Zn₂GeTe₃ [No. 156] by DFT (LDA) => ΔHf -0.2 eV per atom
RuCo3 [Pm-3m] by DFT-PBE => density ρ 10.10 g cm⁻³, average nearest-neighbor distance 2.528 Å, cell parameter a 3.575 Å, average of the 12 shortest interatomic distances from the Ru site 2.528 Å
FeSi-type RuSi [P213] by DFT-PBE => cell parameter a 4.736 Å, density ρ 8.076 g cm⁻³, average nearest-neighbor distance 2.392 Å; vs experiment: a = 4.73 Å (FeSi type (B20)), density = 8.3 g/cm³ (cubic, T^4)
GeBiInTe4 [I-4m2], at 2 GPa by DFT-PBE (remark: doubtful) => N(E) within ~0.2 eV of EF 0.275 states/eV per atom